In3GaNAs3 [P1] by r2SCAN-L => density of states within about 0.4 eV of the Fermi energy 0.098 states/eV per atom
InB2P2As [P3m1] by PBEsol => B0 94 GPa
Sc3In2GaN6 [Pm], substitutional cadmium on the scandium site (site 3 of 3), 1 in 12 by r2SCAN => length of lattice vector a 4.579 angstrom, cell parameter along the b axis 4.570 angstrom, lattice parameter c 7.100 angstrom, mean dopant–neighbour distance over the 6 closest atoms 2.371 angstrom, relative change in mean atomic volume 1.357 %
Au4Cu3 [I4/mmm] by r2SCAN => length of lattice vector a 2.948 angstrom, lattice parameter c 24.10 angstrom
YPd2ZnGa2 [P-3m1], (11-20) surface, 8.5 Å film by r2SCAN (remark: doubtful) => density of states within about 0.2 eV of the Fermi energy 0.443 states/eV per atom
Cr3Ir [Immm] by PBEsol => length of lattice vector a 2.852 angstrom, cell parameter along the b axis 4.164 angstrom, lattice parameter c 8.073 angstrom, density 12.06 g/cm3, average distance from each atom to its closest neighbor 2.394 angstrom, average distance from Ir to its 14 nearest neighbors 2.669 angstrom
Sn5Ge8Si [Cm], neutral Ge vacancy (site 1 of 8), 42-atom cell, from the pure elements by PET-MAD-S 1.6 (machine-learned potential) => defect formation energy 1.9 eV
Zr4SnSe10, neutral Se vacancy (site 4 of 5) in a sheet, 30-atom cell, from the pure elements by r2SCAN => defect formation energy 1.2 eV
(10-11) indium sesquitelluride surface [R-3c], 6.1 Å film by vdW-DF (remark: doubtful: it includes the strain energy of another functional's geometry) => γ_surf 0.0 J m-2
(100) V4Ru4Ir5 surface [I4/m], 9.7 Å film by HSE06 => density of states within about 0.2 eV of the Fermi energy 0.660 states/eV per atom
TiAl8 [I4/mmm] by GAM => density of states within about 0.2 eV of the Fermi energy 0.573 states/eV per atom
KNa2AcI6 [R3], neutral interstitial iodine, 30-atom cell by HSE06 => calculated width of the largest electronic gap close to EF 3.869 eV, calculated gap between the highest occupied and lowest unoccupied levels 0.461 eV, net spin magnetic moment per cell 1 μB, maximum spin magnetic moment on a single atom 0.420 μB
SrScAs [I4/mmm] by HSE06 => density of states within about 0.2 eV of the Fermi energy 0.803 states/eV per atom
Ba3Se2Po [P-3m1] by PET-MAD-S 1.6+D3(BJ) (machine-learned potential) => C44 28.70 GPa, VRH Poisson's ratio 0.265, polycrystalline longitudinal sound velocity 3.444 km/s, transverse elastic wave velocity in the polycrystal 1.948 km/s, Debye temperature from elastic constants 190.8 K
Cd2Sc3Ag [P4/mmm] by r2SCAN => density of states within about 0.4 eV of the Fermi energy 0.867 states/eV per atom, shear modulus (VRH average) 38.10 GPa, VRH Young's modulus 98.26 GPa, C11 108.6 GPa, C12 59.21 GPa, C13 66.62 GPa
Co3AuSn2 [P-3m1], (10-10) surface, 11.2 Å film by r2SCAN+rVV10 (remark: doubtful: it includes the strain energy of another functional's geometry) => γ_surf 1.3 J m-2